Computed values

optB88-vdW gives PbMn₄Sc₄Si₃ (I4mm) (magnetic moments reversed on every other (101) plane) a density of states within about 0.4 eV of the Fermi level of 0.876 states/eV per atom and a largest spin moment on one atom of 0.856 μB.